Simulation summary

α-cristobalite SiO2(101) with a surface NH2 density of 4.9 nm⁻², C atom (in C4H10AlO; bonded to H, O and 2 C) of the adsorbed product of the step N-H* + AlMe2(OiPr) → N-AlMe(OiPr)* + CH4, θ = 0.61 nm⁻²; r2SCAN on r2SCAN+rVV10 geometries (remark: one of several forms of this termination; the surface is metastable, as it has a lower form; the product may have lower forms); initial-state Bader charge of C (no core hole): 0.65 e; net Bader charge of the core-ionized carbon atom, core-hole charge included: -0.53 e; extra electrons in the adsorbate's Bader volumes with the core hole relative to the ground state (overestimate of charge transfer): 0.09